DFT results

We ran HSE06 on Na on Cu's site next to Zn on Cu's site in Cu2O [Pn-3m] (in its lowest form at each charge) (remark: the supercell may bias an open shell's anisotropy; it may have changed its form; not checked against measurements) and found that its (0/-1) charge transition level above the VBM at -1.5% hydrostatic volume change is 1.820 eV. We ran HSE06 on the Ga_Mg-Ga_Mg complex in B1 magnesium monoxide (lowest-energy configuration for each charge state) (remark: the pair may not be bound; not checked against measurements) and found that its (0/-2) charge transition level above the VBM at -1.5% hydrostatic volume change is 6.086 eV, its (0/-2) charge transition level above the VBM at +1.5% hydrostatic volume change is 5.819 eV, its charge transition level ε(0/-2) relative to the VBM at -2% biaxial strain in the (001) plane, most favorable defect orientation is 6.122 eV, its charge transition level ε(0/-2) relative to the VBM at +2% biaxial strain in the (001) plane, most favorable defect orientation is 5.679 eV, its defect level E(0/-2) − E_v in the most stable orientation, uniaxially stressed along [110] to -1% strain is 5.966 eV and its defect level E(0/-2) − E_v in the most stable orientation, uniaxially stressed along [110] to +1% strain is 5.832 eV. We ran HSE06 on the V_Te-Hᵢ complex in zinc blende cadmium(II) telluride [F4̄3m] (lowest-energy configuration for each charge state) (remark: the pair may not be bound; a charge isn't stable at this strain; not checked against measurements) and found that its (+3/+1) charge transition level above the VBM at -1.5% hydrostatic volume change is -0.026 eV and its charge transition level ε(+3/+1) relative to the VBM at -2% biaxial strain in the (001) plane, most favorable defect orientation is -0.095 eV. When the Ge_Al-Zr_Al complex in α-aluminum(III) oxide [R3̄c] (lowest-energy configuration for each charge state) is calculated with HSE06 (remark: the supercell may bias an open shell's anisotropy; not checked against measurements), the (-1/-2) charge transition level above the VBM at -1.5% hydrostatic volume change is 7.029 eV, the (-1/-2) charge transition level above the VBM at +1.5% hydrostatic volume change is 6.755 eV, the Fermi level above E_V at which the stable charge state changes between -1 and -2, with -2% biaxial strain in the (001) plane is 7.211 eV, the Fermi level above E_V at which the stable charge state changes between -1 and -2, with +2% biaxial strain in the (001) plane is 6.356 eV, the CTL (-1/-2) referenced to the valence band edge at -1% strain, uniaxial loading along [100] is 6.944 eV and the CTL (-1/-2) referenced to the valence band edge at +1% strain, uniaxial loading along [100] is 6.794 eV.